DFT results

crystal, space group, case, method, remark, result
ordered HfSe0.5S0.5, P-3m1, -, MACE-MPA-0 (machine-learned potential), -, mean atomic volume 18.2 Å³ per atom
Co2Ni12CuAg, Cmmm, -, DFT (r2SCAN), -, crystal density 9.313 g/cm3; average nearest-neighbor distance 2.444 angstrom; unit-cell parameter a 6.971 angstrom; b-axis lattice constant 10.05 angstrom; c-axis length 5.056 angstrom; avg. NN distance at the Co site (12 neighbors) 2.506 angstrom
SrY4S5, R-3m, -, DFT (PBEsol), -, calculated band gap Eg 0.00 eV
Cd4MnS4Se, I-4, FM spin arrangement, DFT (r2SCAN), -, unit-cell parameter a 9.290 angstrom; c-axis length 5.870 angstrom; crystal density 4.666 g/cm3; average nearest-neighbor distance 2.497 angstrom
AuAg4CuSn4, Pm, -0.5% biaxial strain in the (100) plane, SevenNet-l3i5 (machine-learned potential), -, strain energy 0.132 meV per atom; average in-plane stress (σxx + σyy)/2 (tensile > 0) -0.187 GPa
K4NiPdS4, C2/m, -, MACE-MPA-0 (machine-learned potential), -, G_VRH 17.25 GPa; Young's modulus (Voigt–Reuss–Hill average) 44.24 GPa; Poisson's ratio (Voigt–Reuss–Hill average) 0.282; longitudinal sound velocity vl (polycrystalline) 4.296 km s⁻¹; transverse sound velocity vt of the polycrystalline aggregate 2.365 km s⁻¹; elastic Debye temperature θD 271.2 K
YCo2NiGa4, R-3m, "-1.5% [0001] uniaxial strain, lateral dimensions fixed", r2SCAN+rVV10, -, DOS within ~0.2 eV of EF 0.518 states/eV per atom; strain energy 1.882 meV per atom; uniaxial stress σ (positive in tension) -2.799 GPa
Hg2Sn2SeTe3, C2/m, -, vdW-DF3-opt1, doubtful: it includes the strain energy of another functional's geometry, ΔHf -0.20 eV/atom
MgBi2Te4, R-3m, -, optPBE-vdW, -, lowest optical-branch frequency at the BZ center (negative for an imaginary mode) 27.41 1/cm
Ti4VIn3, I4/mmm, uniaxial strain ε = +3% along [100], DFT (LDA), -, calculated band gap Eg 0.00 eV
As2STe2, R-3m, -, hybrid DFT (HSE06), -, calculated band gap Eg 0.98 eV
Ru2CoSi, F-43m, -, RPA@PBEsol, doubtful: it includes the strain energy of another functional's geometry, ΔHf 0.06 eV/atom